According to RPBE//rev-vdW-DF2, the reaction Ru(C2H5)Cp(CO)2* → Ru(C2H5)(CO)2* + (Cp)* on Ru(10-15) (remark: an earlier saddle may be higher; only an estimate, as no saddle converged) has an activation energy from the adsorbed reactant of 0.25 eV and an ETS − E(gas-phase reactant) of -0.44 eV.
At the rev-vdW-DF2 level, the reaction CH2NH* → CH2* + NH* on Mo(110) (remark: this method missed its lab check) shows an activation energy from the adsorbed reactant of 0.73 eV and an ETS − E(gas-phase reactant) of -1.93 eV.
According to optB88-vdW//rev-vdW-DF2, the reaction CH3OH* → CH3* + OH* on Rh(111) precovered with 6.0 Cl per nm² (1.01 nm² cell) (remark: the same calculation in rev-vdW-DF2 missed its lab check on clean surfaces' barriers) has an activation energy from the adsorbed reactant of 1.89 eV, an activation barrier for the back reaction starting from separately adsorbed products of 1.60 eV, an ETS − E(gas-phase reactant) of 1.04 eV and a change in transition-state energy from the clean surface, with both energies relative to the gas of -0.09 eV.